DFT (PBEsol) gives Ga2Al3NP4 (010) (Cm) (film thickness 3.7 Å) a VBM depth below vacuum of 5.89 eV. PET-OMat-S (machine-learned potential) predicts that substitutional Hg on the In site in InCu3O2 (R-3m) (1 out of 4) has an energy of substitution of 0.42 eV. DFT (PBE) gives the (010) surface of IrPtO4 (Cmmm) (6.5 Å film) a N(E) within ~0.2 eV of EF of 0.676 states/eV per atom. DFT (PBEsol) gives Li2TaSbO6 (11-20) (R-3) (film thickness 5.2 Å) a VBM depth below vacuum of 6.68 eV. r2SCAN meta-GGA gives neutral interstitial B in Ti2MoWH2 (Cm) (calculated in a cell of 24 atoms) a N(E) within ~0.4 eV of EF of 0.496 states/eV per atom. DFT (PBE) gives Cu4OS (P-43m) a theoretical band gap Eg of 1.11 eV. MS2 gives a (11-20) surface slab of TiO (approx. thickness 8 Å, Sn instead of the outermost Ti) a N(E) within ~0.2 eV of EF of 0.473 states/eV per atom. PBE+D3(BJ) gives a neutral Se monovacancy (site 1 of 2) in γ-GaSe (R3m) (biaxial ε∥ = -1.5% on (0001), 28 atoms/cell) a mean outward relaxation of the nearest neighbours around the defect of -0.332 angstrom and a largest displacement of a host atom of 0.393 angstrom. WC gives InAlBAs3 (11-20) (P3m1) (film thickness 3.9 Å) (remark: doubtful: it includes the strain energy of another functional's geometry) a surface formation energy of 0.41 J m-2. DFT (PBE) gives Ni3In2Sb2 (001) (C2/m) (film thickness 5.1 Å) a N(E) within ~0.2 eV of EF of 0.614 states/eV per atom. HSE06@PBE gives Na4H3F (110) (P4/mmm) (film thickness 12.0 Å) an EA of 0.76 eV. PET-OMat-S (machine-learned potential) gives the (11-20) surface of RuNiAl4 (R-3m) (4.0 Å film) a surface formation energy of 1.35 J m-2. DFT (PBE) predicts that In2GaAlN4 (11-20) (R3m) (film thickness 6.7 Å) has an EA of 4.42 eV. optB88-vdW predicts that Hf2CSi (Pmc21) has a N(E) within ~0.4 eV of EF of 0.276 states/eV per atom. DFT (PBE) gives MgZnO2 (R3m) (under +3% of biaxial strain in the (0001) plane ({111} on the underlying cubic axes)) a unit cell dimension a of 3.369 angstrom and a lattice parameter c of 15.59 angstrom. r2SCAN meta-GGA gives YIn2Ga9N12 (P1) a formation energy of -0.58 eV per atom. DFT (PBEsol) predicts that Sn substituting for Al in MoAlB (C2/c) (1 in 10) has an energy of substitution of 1.76 eV. HSE06@PBE predicts that a (111) film of CdF2 (about 10 Å thick, with Br for the outermost F) has a theoretical band gap Eg of 3.12 eV. DFT (PBE) gives substitutional Ni on the Si site (site 1 of 2) in BaSrSi4 (P-3m1) (1 out of 16) a N(E) within ~0.4 eV of EF of 0.382 states/eV per atom. PBE+D3(BJ) predicts that CuBiOTe (100) (P4/nmm) (film thickness 6.0 Å) (remark: doubtful) has a N(E) within ~0.2 eV of EF of 0.134 states/eV per atom. DFT (PBEsol) gives CuAuTe (010) (Cmcm) (film thickness 8.9 Å) a surface formation energy of 0.29 J m-2. DFT-LDA predicts that a (110) surface slab of Mo (approx. thickness 9 Å, Ti instead of the outermost Mo) has a vacuum work function of 4.76 eV. r2SCAN meta-GGA predicts that a (001) surface slab of MgO (approx. thickness 8 Å, Ni instead of the outermost Mg) has a magnetization M of 0.50 μ_B/atom. r2SCAN+SOC predicts that PbSiGe2 (010) (Pmn21) (film thickness 8.5 Å) (remark: doubtful: it includes the strain energy of another functional's geometry) has a surface formation energy of 0.66 J m-2. DFT (PBE) gives ZrHfO4 (I-4m2) an atomic volume of 14.4 Å³/atom. DFT (PBEsol) gives TiFe (Pm-3m) a N(E) within ~0.4 eV of EF of 0.405 states/eV per atom. r2SCAN meta-GGA gives a neutral Sn vacancy in SnSi3 (P-6m2) (32-atom cell) a N(E) within ~0.4 eV of EF of 0.141 states/eV per atom. r2SCAN meta-GGA gives Au (Fm-3m) a N(E) within ~0.4 eV of EF of 0.303 states/eV per atom. DFT (PBE) predicts that Ba2ZrTiO6 (P4/mmm) has an atomic volume of 14.0 Å³/atom. DFT (PBEsol) gives a neutral Al interstitial in GaAlPN (Pmm2) (calculated in a cell of 32 atoms) a N(E) within ~0.4 eV of EF of 0.112 states/eV per atom. SevenNet-0 (machine-learned potential) predicts that Ga5AlAs6 (Cm) has an atomic volume of 23.7 Å³/atom. r2SCAN+rVV10 gives HfZr2S6 (P-3m1) (remark: doubtful: it includes the strain energy of another functional's geometry) a formation energy of -1.58 eV per atom.